cubic CuGa₅O₈ (F4̄3m, No. 216), interstitial cobalt atom by r²SCAN (remark: with the framework broken) -> binding energy of one added Co atom -3.23 eV
tetragonal HfTaN (P4/nmm, No. 129), interstitial cobalt atom by r²SCAN -> binding energy of one added Co atom -4.65 eV, volume that one added Co atom takes up 17.3 Å³, change of the cell's net moment with one Co atom added 0.00 μB
rhombohedral InGaO₂ (R3̄m, No. 166), interstitial cobalt atom by r²SCAN (remark: may include the filling of a band) -> binding energy of one added Co atom -2.22 eV
Hf5Si4 (P41212), interstitial Co by r²SCAN -> binding energy of one added Co atom -1.40 eV, volume that one added Co atom takes up 12.8 Å³, change of the cell's net moment with one Co atom added 0.00 μB
orthorhombic MgZr₃O (Cmcm, No. 63), interstitial cobalt atom by PBEsol -> binding energy of one added Co atom -0.75 eV, volume that one added Co atom takes up 6.8 Å³, change of the cell's net moment with one Co atom added 0.00 μB
rhombohedral V₅Al₂C₃ (R3̄m, No. 166), interstitial cobalt atom by r²SCAN -> binding energy of one added Co atom -2.38 eV, volume that one added Co atom takes up 10.4 Å³, change of the cell's net moment with one Co atom added 0.00 μB
In7AlP8 (F-43m), interstitial Co by r2SCAN+rVV10 -> binding energy of one added Co atom -2.27 eV, volume that one added Co atom takes up 5.0 Å³, change of the cell's net moment with one Co atom added 1 μB
D022 TiAl₃, interstitial cobalt atom by r²SCAN -> binding energy of one added Co atom -0.97 eV, volume that one added Co atom takes up 14.4 Å³, change of the cell's net moment with one Co atom added 0.00 μB
monoclinic Pd₃Sn₄ (C2/m, No. 12), interstitial cobalt atom by r²SCAN -> binding energy of one added Co atom -0.34 eV, volume that one added Co atom takes up 6.2 Å³, change of the cell's net moment with one Co atom added 1.47 μB
AlB2-type ZrB₂, interstitial cobalt atom by r²SCAN -> binding energy of one added Co atom -6.93 eV, volume that one added Co atom takes up 18.4 Å³, change of the cell's net moment with one Co atom added 0.00 μB
orthorhombic Ba₂LaO₃ (Immm, No. 71), interstitial cobalt atom by r²SCAN -> binding energy of one added Co atom -2.86 eV, volume that one added Co atom takes up 17.9 Å³, change of the cell's net moment with one Co atom added 0.00 μB
ilmenite-type LiNbO3 (R-3), interstitial Co by r²SCAN -> binding energy of one added Co atom -2.66 eV, volume that one added Co atom takes up 10.8 Å³, change of the cell's net moment with one Co atom added 1 μB
α-SrSiO₃ (C2/c, No. 15), interstitial cobalt atom by r²SCAN -> binding energy of one added Co atom -4.63 eV, volume that one added Co atom takes up 5.8 Å³, change of the cell's net moment with one Co atom added 1 μB
GeSiS4 (I-4), interstitial Co by r²SCAN -> binding energy of one added Co atom -1.49 eV, volume that one added Co atom takes up -8.4 Å³, change of the cell's net moment with one Co atom added 1 μB
hexagonal Zr₂Ti₂GaC₃ (P6₃/mmc, No. 194), interstitial cobalt atom by r²SCAN -> binding energy of one added Co atom -0.47 eV, volume that one added Co atom takes up 6.2 Å³, change of the cell's net moment with one Co atom added 1.75 μB
Ti5TaC5 (C2/m), interstitial Co by PBEsol -> binding energy of one added Co atom -2.31 eV, volume that one added Co atom takes up 8.3 Å³, change of the cell's net moment with one Co atom added 0.00 μB